Computed values

Q: What does GGA-PBEsol give for Ag2Cr2SnS6 (space group C2/m, monoclinic) (C2/m configuration, 33% heteroatomic pairs) (remark: doubtful: the cells may differ in a second way, such as a distortion that only some of them made, so their differences needn't come from the stated change)?
A: The ΔHf is -0.45 eV per atom.

Task: estimate the DFT-LDA result for CsLaSeTe (space group R3m, rhombohedral) (remark: doubtful: it includes the strain energy of another functional's geometry).
Answer: ΔHf -1.62 eV per atom

Task: estimate the PET-OMat-S (machine-learned potential) result for Fe7Sn (space group I4/mmm, tetragonal).
Answer: ΔHf 0.04 eV per atom

Task: estimate the RPA@r²SCAN result for Cr2N (space group P4_2/mnm, tetragonal).
Answer: ΔHf -0.33 eV per atom
Measurements on Cr2N (P-31m) find a formation enthalpy of -25.6 kcal/mol (298 K).